First-principles data

Ba2In7Sn (P-4m2); LDA; electronic density of states near the Fermi level (within about 0.2 eV) 0.299 states/eV per atom
W5Rh (P4/mmm); PBEsol+SOC; electronic density of states near the Fermi level (within about 0.2 eV) 1.051 states/eV per atom
MgScAu (P-62m); LDA; electronic density of states near the Fermi level (within about 0.2 eV) 0.922 states/eV per atom
Sn3Se2Te4 (P-6m2), at the lattice parameters of Mo3Se2Te4; vdW-DF2; electronic density of states near the Fermi level (within about 0.2 eV) 0.661 states/eV per atom
PtB (Cmcm); optB88-vdW; electronic density of states near the Fermi level (within about 0.2 eV) 0.361 states/eV per atom; mean Fermi speed 5.544 10⁵ m/s
Zr5Ni4Al (P4/m), -1.6% uniaxial strain along [110]; optPBE-vdW; electronic density of states near the Fermi level (within about 0.2 eV) 0.722 states/eV per atom
V3Cr4Si (Pmmm); SOGGA; electronic density of states near the Fermi level (within about 0.2 eV) 0.996 states/eV per atom
AlBiTe (Cmc21); rev-vdW-DF2; electronic density of states near the Fermi level (within about 0.2 eV) 0.220 states/eV per atom
Zr2GeAs3 (P-4m2); PBEsol; electronic density of states near the Fermi level (within about 0.2 eV) 0.324 states/eV per atom; shear modulus (VRH average) 53.89 GPa; Young's modulus (Voigt–Reuss–Hill average) 140.7 GPa; C11 201.8 GPa; C12 91.43 GPa; C13 65.67 GPa
Mg2Y3Sn (P-3m1), +2.4% biaxial strain in the (0001) plane; rSCAN; electronic density of states near the Fermi level (within about 0.2 eV) 0.630 states/eV per atom
1T-MoS2 (P-3m1), at 4 GPa; v2-sregTM; electronic density of states near the Fermi level (within about 0.2 eV) 0.409 states/eV per atom; mean Fermi speed 4.043 10⁵ m/s
K2TaCl6 (Fm-3m); LDA; electronic density of states near the Fermi level (within about 0.2 eV) 0.751 states/eV per atom
InB3N2P2 (Pm); r²SCAN; electronic density of states near the Fermi level (within about 0.2 eV) 0.123 states/eV per atom
Pt2In3 (P-3m1), under uniaxial strain of -4.5% in the [0001] direction, other dimensions fixed; vdW-DF3-opt2; electronic density of states near the Fermi level (within about 0.2 eV) 0.237 states/eV per atom
Nb3B4 (Immm), +1.5% shear deformation between [010] and [100]; PBEsol; electronic density of states near the Fermi level (within about 0.2 eV) 0.287 states/eV per atom; E_strain 1.883 meV/atom; τ 3.923 GPa
Ag2Cu4Pt (Imm2), +3.6% uniaxial strain along [100], other dimensions held; r²SCAN; electronic density of states near the Fermi level (within about 0.2 eV) 0.294 states/eV per atom; E_strain 10.42 meV/atom; uniaxial normal stress (compression negative) 6.734 GPa